NaCl-type ytterbium monosulfide (110), YbS-terminated, with YbS beneath by r2SCAN -> mean in-plane tensile surface stress 0.5 N/m
HoNi2Ge2 (I4/mmm), (101) surface, ending in half a plane of Ho over Ni by r2SCAN -> mean in-plane tensile surface stress 0.8 N/m
tetragonal ZrVGe (001) (I4/mmm), Zr-terminated, with Ge beneath by r2SCAN -> mean in-plane tensile surface stress -1.1 N/m
triclinic V₂P₄S₁₃ (001) (P-1), P-terminated, with S and 2 S beneath by r2SCAN+rVV10 -> mean in-plane tensile surface stress 0.3 N/m
Sr9Sn3O2 (P-3m1), (10-10) surface, ending in half a plane of Sr over SrSnO, 2 Sr and SrSn by r2SCAN -> mean in-plane tensile surface stress 0.6 N/m
cubic perovskite ScRh₃B (110), terminated by a half layer of Rh, with ScRhB beneath by r2SCAN -> mean in-plane tensile surface stress 1.9 N/m
orthorhombic Mn₂CoGe (010) (Imm2), Mn₂CoGe-terminated, with Mn₂CoGe beneath by r2SCAN -> mean in-plane tensile surface stress 2.6 N/m
tetragonal YFeRh₄Ga₂ (001) (P4/mmm), terminated by a half layer of YGa, with 2 Rh beneath by r2SCAN -> mean in-plane tensile surface stress 1.7 N/m
hexagonal MoNiP₂ (10-10) (P6₃/mmc), P-terminated, with MoNi beneath by r2SCAN -> mean in-plane tensile surface stress 1.4 N/m
tetragonal Ba₃Y₂O₆ (101) (I4/mmm), O-terminated, with Y beneath by r2SCAN -> mean in-plane tensile surface stress 0.9 N/m
orthorhombic LaZn₂ (011) (Imma), La-terminated, with Zn beneath by r2SCAN -> mean in-plane tensile surface stress 1.1 N/m
tetragonal Sr₂MnNbO₆ (100) (I4/m), terminated by 2 O, with Sr₂MnNbO₂ beneath by r2SCAN -> mean in-plane tensile surface stress -0.4 N/m
orthorhombic Sc₃Se₂S (001) (Immm), Se-terminated, with Sc beneath by r2SCAN -> mean in-plane tensile surface stress 1.3 N/m
orthorhombic Rb₃Cu₂Cl₇ (110) (Ccce), terminated by Cl (out of RbCl₂), with RbCl (out of RbCl₂) and Cl beneath by r2SCAN+rVV10 -> mean in-plane tensile surface stress 0.2 N/m
monoclinic Na₂CrO₄·4H₂O (001) (P2₁/c), terminated by a half layer of Na, with H, O, O, H, NaOH, O₂H₂, OH, H, H, 2 O, Cr, Cr, 2 O, H, H, OH, O₂H₂, NaOH, H, O, O, H, 2 Na and H beneath by r2SCAN -> mean in-plane tensile surface stress 0.3 N/m
tetragonal Ba₂Ca₂Bi₂O (001) (I4/mmm), Ba-terminated, with Bi beneath by r2SCAN+rVV10 -> mean in-plane tensile surface stress 0.4 N/m
orthorhombic YCoGe₂ (001) (Cmcm), YCoGe₂-terminated, with YCoGe₂ beneath by r2SCAN -> mean in-plane tensile surface stress 2.5 N/m
tetragonal Ba₂LaB₁₈ (113) (P4/mmm), terminated by 9 B, with Ba₂La beneath by r2SCAN -> mean in-plane tensile surface stress 0.5 N/m
orthorhombic Sr₃In₂Ge (010) (Cmcm), Sr-terminated, with 2 Sr beneath by r2SCAN -> mean in-plane tensile surface stress 0.7 N/m
tetragonal ordered ZnTe₀.₂Se₀.₈ (001) (I-4m2), terminated by a half layer of Zn, with Se, Zn, Se, Zn and Te beneath by r2SCAN -> mean in-plane tensile surface stress -0.2 N/m
tetragonal niobium dioxide (NbO₂) (I4₁/amd), (103) facet, NbO-terminated, with O beneath by r2SCAN -> mean in-plane tensile surface stress -0.9 N/m
cubic La₂Fe₂O₇ (110) (Fd-3m), terminated by a half layer of O, with a half layer of LaFe, a half layer of O and LaFeO₃ beneath by r2SCAN -> mean in-plane tensile surface stress 1.1 N/m
orthorhombic ordered HgSe₀.₇₅S₀.₂₅ (110) (Pmn2₁), HgS-terminated, with HgSe beneath by r2SCAN+rVV10 -> mean in-plane tensile surface stress 0.3 N/m
trigonal Zr₃C₂N (0001) (P-3m1), terminated by a half layer of N, with Zr beneath by r2SCAN -> mean in-plane tensile surface stress -2.3 N/m